Simulation summary

Ca3PbSn2 (space group Cmcm) was studied in DFT (r2SCAN), where its visible light transmission (VLT) at 10 nm film thickness equals 22 %.

fluorite-type AuGa2 was studied in DFT (r2SCAN), where its visible light transmission (VLT) at 10 nm film thickness equals 16 %, its difference in %R between polarizations (λ = 633 nm) equals 0 points and its intermediate principal plasma energy normalized to the largest equals 1.